Computed values

Ba1 H4 O3 (#26), neutral oxygen self-interstitial (O(i)), simulation box of 32 atoms
functional: HSE06 hybrid DFT
theoretical widest DOS gap near the Fermi level EF: 5.812 eV
theoretical HOMO-LUMO gap: 5.812 eV

Ag1 Pd1 Zr4 (#123)
functional: EAM (force field)
bulk elastic modulus: 121 GPa

Al3 Ti4 (#65), neutral aluminum-site vacancy (V(Al)), aluminum-rich, 28 atoms/cell
functional: MS1
remark: doubtful: it includes the strain energy of another functional's geometry
E_f: 2.48 eV

TiTaNi2Si2 (Amm2), neutral Si vacancy (10-fold site), 24-atom cell
functional: HSEsol
near-Fermi-level density of states (DOS, window half-width ≈ 0.4 eV): 0.446 states/eV per atom

B1 Mn2 (#70), (010) facet, 7.1 Å thick film
functional: r2SCAN meta-GGA
remark: doubtful: the cells may be in different spin or electronic states, so their differences needn't come from the stated change
WF: 4.43 eV

Co2 F6 Pb1 (#162)
functional: r2SCAN meta-GGA
a: 5.376 angstrom
c-axis length: 5.214 angstrom

Ca5 Ga2 Sr1 Zn4 (#156)
functional: r2SCAN meta-GGA
D_calc: 3.783 g/cm³
mean nearest-neighbour distance: 3.159 angstrom
a: 5.223 angstrom
c-axis length: 12.80 angstrom
average distance from Ca to its 8 nearest neighbors: 3.194 angstrom
average distance from Sr to its 8 nearest neighbors: 3.227 angstrom

Mg1 N2 V1 (#166), (10-10) facet, 5.8 Å thick film
functional: r2SCAN+D3(BJ)-ATM
net magnetization: 0.25 μ_B/atom

C2 Hg1 I1 K1 N2 (#63), neutral iodine-site vacancy (V(I)), 28-site supercell, all Δμ = 0 relative to the elemental phases
functional: DFT-LDA
remark: doubtful: it includes the strain energy of another functional's geometry
E_f: 3.05 eV

S2 Te1 (#5), 2D sheet, 2-layer slab
functional: DFT-LDA
CBM depth below vacuum: 4.26 eV

Ag1 Ca1 La1 Te3 (#11)
functional: HSE06 hybrid DFT
theoretical electronic band gap: 1.18 eV

F2 O3 Sr2 Ti1 (#129)
functional: r2SCAN+D3(BJ)
formation enthalpy: -3.72 eV per atom

Ba2CdS3 (Pnma), Sr substituting for Ba (10-fold site), 1 in 16
functional: DSH+SOC
theoretical widest DOS gap near the Fermi level EF: 3.770 eV
theoretical HOMO-LUMO gap: 3.770 eV

As2 Na2 Ra1 (#139), substitutional phosphorus impurity at the arsenic site (P(As)), 1-in-18 replacement
functional: DFT (PBEsol)
near-Fermi-level density of states (DOS, window half-width ≈ 0.4 eV): 0.261 states/eV per atom

O4 Ru1 Ti1 (#14), (001) facet, 4.9 Å thick film
functional: r2SCAN meta-GGA
specific surface energy: 1.35 J/m^2

Ag2 F5 (#15), (110) facet, 9.6 Å thick film
functional: rev-vdW-DF2
WF: 7.49 eV

Co3 Fe1 Pd3 (#44), (010) facet, 8.9 Å thick film
functional: HSE06 hybrid DFT
remark: doubtful: it includes the strain energy of another functional's geometry
specific surface energy: 1.69 J/m^2

Al4 Nb11 Re1 (#1), middle dopant pair
functional: SOGGA11
remark: doubtful: it includes the strain energy of another functional's geometry
energy of the pair relative to the two isolated defects: 0.035 eV

Ir7 Zr1 (#225), neutral hydrogen interstitial defect (H(i)), simulation box of 32 atoms
functional: mBEEF
near-Fermi-level density of states (DOS, window half-width ≈ 0.4 eV): 0.694 states/eV per atom

Cs2 Pb2 Se4 Sr1 (#12)
functional: HSE06 hybrid DFT
theoretical widest DOS gap near the Fermi level EF: 1.741 eV
theoretical HOMO-LUMO gap: 1.741 eV

Ga1 H1 O3 S1 (#2)
functional: r2SCAN meta-GGA
hole effective mass (harmonic mean over directions): 2.759 m₀

O4 Ti3 (#139), substitutional nitrogen impurity at the oxygen site (N(O)) (4-fold site), 1-in-20 replacement
functional: N12
remark: doubtful: it includes the strain energy of another functional's geometry
substitution energy: 2.51 eV

As1 In3 S2 (#71), (100) facet, 7.9 Å thick film
functional: DFT (PBEsol)
remark: doubtful
WF: 4.57 eV

TaMo2 (I4/mmm), neutral Ta-on-Mo antisite, 27-atom cell, Ta-rich
functional: optB88-vdW
remark: doubtful: it includes the strain energy of another functional's geometry
E_f: -0.20 eV

Ca2 Mg1 N1 Zn1 (#123)
functional: PET-MAD-S 1.6 (machine-learned potential)
G_VRH: 36.25 GPa
Hill Young's modulus EH: 88.87 GPa
ω_max(Γ) of the simulation cell: 549.7 cm^-1
ν_VRH: 0.226
polycrystalline P-wave velocity: 5.844 km s⁻¹
aggregate shear-wave velocity VS: 3.478 km s⁻¹

Cu4 La5 Zn1 (#123), (101) facet, 3.5 Å thick film
functional: HSE06 hybrid DFT
WF: 2.77 eV

Co1 Ni3 (#166), (10-10) facet, 6.4 Å thick film
functional: DFT (PBEsol)
near-Fermi-level density of states (DOS, window half-width ≈ 0.2 eV): 1.470 states/eV per atom
spin polarization ratio near the Fermi energy: -78.30 %
maximum local spin moment: 1.899 μ_B

damiaoite (PtIn2), substitutional hafnium impurity at the platinum site (Hf(Pt)), 1-in-8 replacement
functional: vdW-DF-C09
remark: doubtful: it includes the strain energy of another functional's geometry
substitution energy: 3.07 eV

ordered Sn0.2Ge0.8 (#8)
functional: mBEEF
near-Fermi-level density of states (DOS, window half-width ≈ 0.4 eV): 0.031 states/eV per atom

wurtzite-derived BeSiN2, substitutional antimony impurity at the beryllium site (Sb(Be)), 1-in-8 replacement
functional: MVS
theoretical widest DOS gap near the Fermi level EF: 2.244 eV
theoretical HOMO-LUMO gap: 0.412 eV

Bi2 Cl2 S1 Te1 (#156), substitutional antimony impurity at the tellurium site (Sb(Te)), 25% Sb substitution
functional: GAM
remark: doubtful: the moment doesn't fit the electron count, so bands are partly filled on this k-mesh
theoretical widest DOS gap near the Fermi level EF: 0.577 eV
theoretical HOMO-LUMO gap: 0.000 eV

Al1 In1 S3, substitutional chlorine impurity at the sulfur site (Cl(S)) (site 1 of 3) in a sheet, 1-in-24 replacement
functional: GAM
remark: doubtful
WF: 4.35 eV